DFT results

According to r²SCAN, Pd2Au3Zn in P-1 has a bare plasma frequency ω_pl of 6.32 eV, an rms electron group velocity at E_F of 8.90 ×10⁵ m/s, a resistivity–mean free path product (ρλ) of 11.5 ×10⁻¹⁶ Ω m², a minimum unscreened plasma frequency of 5.77 eV, a maximum plasma energy ħω_p of 6.96 eV and a ρ_0λ along the best axis of 9.83 ×10⁻¹⁶ Ω m².
According to HSE06, YFeO3 in P63/mmc has a calculated band gap of 3.09 eV. In the lab, YFeO3 (Pnma) shows a band gap of 2.6 eV (n-type).